DFT results

At the PW91 level, KBiO2 (R-3m) (remark: doubtful: it includes the strain energy of another functional's geometry) shows a heat of formation of -1.35 eV/atom.

At the LDA level, As2 O7 Si1 (#176) shows a heat of formation of -1.69 eV/atom.

At the PET-MAD-S 1.6 (machine-learned potential) level, Au4 I1 N1 (#119) shows a heat of formation of 0.56 eV/atom.

At the rSCAN level, BaSrZr2O6 (Fm-3m) (remark: doubtful: it includes the strain energy of another functional's geometry) shows a heat of formation of -3.61 eV/atom.

At the LDA level, C1 Hf4 N3 (#65) shows a heat of formation of -1.96 eV/atom.

At the SevenNet-0 (machine-learned potential) level, Ga5 In1 N6 (#146) shows a heat of formation of -0.39 eV/atom.

At the PBEsol level, Fe1 Ni1 Pt1 Re1 (#47) (remark: not the ground state; doubtful: it includes the strain energy of another functional's geometry) shows a heat of formation of 0.07 eV/atom.

According to SevenNet-l3i5 (machine-learned potential), Pb2SrIrO6 (Fm-3m) has a heat of formation of -1.17 eV/atom.

According to PW91, MgNb2 (P63/mmc) has a heat of formation of 0.32 eV/atom.

According to PBEsol, RbNdTe2 (R-3m) has a heat of formation of -1.33 eV/atom.

According to rev-vdW-DF2, Bi2 Mn1 Te4 (#166) has a heat of formation of -0.15 eV/atom.

According to PBE+D3(BJ), Cl1 P1 Rb4 (#187) has a heat of formation of -0.77 eV/atom.